r2SCAN+rVV10 predicts that the ordered Mg0.75Hg0.25Se (100) surface (P-43m) has a surface energy of 0.62 J/m².
DFT-r2SCAN gives the Mn4Fe3Al (001) surface (Pmmm) a surface energy of 1.92 J/m².
DFT-HSE06 gives Zn3TeS2 (Cmc2_1) a calculated band gap of 2.85 eV.
DFT-r2SCAN gives BiMnO3 (bismuth manganite) (Pnma) a flatness of the equilibrium crystal shape of 1.083, a Wulff-averaged surface energy of 0.76 J/m², an E_form (5 nm NP) of -1.591 eV per atom and a Wadell sphericity of the Wulff polyhedron of 0.94.
DD-r2SCANH with spin-orbit coupling gives wurtzite ZnSe (P63mc) an offset of the lowest direct gap above the band gap computed with DD-r²SCANH of 0.00 eV.
DFT-r2SCAN predicts that the (001) surface of MnFeCo6 (Amm2) has a surface energy of 2.41 J/m².
DFT-r2SCAN gives the PuPd2Si2 (101) surface (I4/mmm) a surface energy of 1.57 J/m².
DFT-r2SCAN predicts that the La4Cu3O4S4 (001) surface (I-42m) has a surface energy of 0.85 J/m².